Computed values

At the TASK level, CdZnGeSe4 [I-4, tetragonal] shows a calculated E_g^dir − E_g (TASK) of 0.00 eV. At the r2SCAN+D4 level, ZrAt2 [P63/mmc, hexagonal] shows a cell volume per atom of 34 Å³ per atom. At the perturbation theory (r2SCAN) level, TaCu3Po4 [P-43m, cubic] (temperature: 900, bands: hse06, carriers: electrons, doping: 19) shows an electronic dielectric constant supplied to AMSET of 9.9. At the r2SCAN+U level, Cs5CuNi2Al2O10 [P1, triclinic] (remark: the magnetic order is undecided) shows a magnetization M of 0.0 μB/atom. According to r2SCAN, Pr2Sc3S6 [C2/m] has a transparency bandwidth above the lowest plasmon energy of 0.85 eV, a width of the hyperbolic energy window of 0.00 eV, a C* of 33, a lightness L* of 37, an a* of 31 and a CIELAB yellow-blue coordinate b* of -9. At the r2SCAN level, the (02-21) surface of SrGe4O9 [P321] shows a specific surface energy of 1.1 J/m2. At the HSE06 level, CsKrF3 [Cmmm, orthorhombic] (wavelength: 193) shows a double refraction at 193 nm calculated from HSE06 hybrid-functional bands of 0.254. According to r2SCAN+rVV10, In4P2Te3 [Imm2, orthorhombic] has a bulk modulus K of 41 GPa. At the Slack's formula on r2SCAN+U's elastic constants level, GaCrF6 [P312, trigonal] shows a Slack-model lattice thermal conductivity κ_L at 300 K of 11.9 W/(m K). At the r2SCAN level, Nb4C3S [P63/mmc, hexagonal] shows a crystallographic density D_x of 7.35 g cm⁻³, an atomisation energy per atom of 7.22 eV/atom and a density of states at the Fermi level of 0.339 per eV per atom. According to r2SCAN, the (11-23) surface plane of HfTi2Nb6Mo [R-3m, rhombohedral] has an electron work function of 4.0 eV. At the HSE06 with spin-orbit coupling level, BiAsTe2S [R3m] shows a Rashba contribution to the spin texture at the valence band edge (HSE06) of 100 %. At the r2SCAN level, KNiOF2 [P42/mmc, tetragonal] shows a crystallographic density D_x of 4.11 g cm⁻³, a formation energy with respect to competing phases of 202 meV atom⁻¹, an atomisation energy per atom of 4.00 eV/atom and a density of states at the Fermi level of 0.15 per eV per atom. At the phonons at Γ and the response to a field (r2SCAN) level, Cu4TiSe4 [R3m, rhombohedral] (temperature: 900, bands: hse06, carriers: electrons, doping: 19) shows an ε_s (AMSET input) of 11.9 and an effective polar phonon energy of 17 meV. According to Boltzmann equation in PET-MAD, on a structure that the potential relaxed and DFT didn't, HfW6O14 [P3] (temperature: 300, grain: 50) has a mean lattice thermal conductivity κ_L at 300 K (BTE, machine learning potential) of 17.10 W/(m K), a lattice contribution to the thermal conductivity at 300 K, maximum over all directions (Boltzmann transport, machine-learnt potential) of 17.71 W/(m K), a Boltzmann-transport lattice thermal conductivity κ_l along the poorest-conducting direction at 300 K from a machine-learned force field of 15.88 W/(m K), a max-to-min anisotropy ratio of the phonon thermal conductivity at 300 K from BTE calculations with a machine-learned force field of 1.11, a mean lattice contribution to the thermal conductivity at 300 K with all elements monoisotopic (Boltzmann equation, machine-learnt potential) of 17.22 W/(m K) and an average phonon linewidth-to-frequency ratio at 300 K from the Boltzmann transport equation with a machine-learned interatomic potential of 0.74 %. At the HSE06+D3 level, Zn2AsI [I-42d, tetragonal] shows a calculated band gap of 2.3 eV. According to Boltzmann equation in PET-MAD, on a structure that the potential relaxed and DFT didn't, Cs2TlScB2O6 [P21/c, monoclinic] (temperature: 300) has a coherence fraction κ_C/κ_L at 300 K (MLIP, BTE) of 44.51 %, a 4-phonon scattering normalised by total scattering for heat-transporting modes at 300 K (phonon Boltzmann equation, MLFF) of 15.8 %, a phonon mean free path at 50% cumulative lattice thermal conductivity at 300 K (BTE, machine-learning potential) of 6.3 nm, a lattice thermal conductivity along the a axis at 300 K from the Boltzmann transport equation with a machine learning interatomic potential of 0.57 W/(m K), a MLIP-BTE κ_l ∥ b at 300 K of 0.58 W/(m K) and a lattice thermal conductivity along [001] at 300 K obtained by solving the BTE with MLIP force constants of 0.52 W/(m K). According to r2SCAN, LiMgSn [F-43m, cubic] has a transparency bandwidth above the lowest plasmon energy of 0.00 eV, a width of the hyperbolic energy window of 0.00 eV, a C* of 52, a lightness L* of 50, an a* of 23 and a CIELAB yellow-blue coordinate b* of -47. According to r2SCAN, La2Ti2O5S2 [I4/mmm, tetragonal] has a magnetization M of 0.0 μB/atom. At the r2SCAN level, ZnGa4Se5 [P-3m1, trigonal] shows a calculated band gap of 1.4 eV. According to r2SCAN, the (111) surface of Ni3Cu [Pm-3m] has a specific surface energy of 2.0 J/m2. According to r2SCAN, the (116) surface plane of CaNiCuP2 [I-4m2, tetragonal] (NM calculation) has an electron work function of 3.8 eV. At the B3LYP level, Li2Ti3Pd2AuInAl2 [P3m1, trigonal] shows a calculated smallest valence-to-conduction band separation at the same k-point of 1.58 eV, a calculated SOC-corrected band gap of 1.32 eV, a crystallographic density D_x of 6.76 g cm⁻³ and a formation energy with respect to competing phases of 33 meV atom⁻¹. According to r2SCAN+U, ZnNi3O2(SeO3)2 [R-3m, rhombohedral] (temperature: 300) has a four-phonon scattering fraction for heat-carrying modes at 300 K from the Boltzmann transport equation with r2SCAN+U of 4.2 % and a mean free path at which the normalized cumulative κ_ph reaches 0.5 at 300 K in r²SCAN+U BTE calculations of 47.4 nm.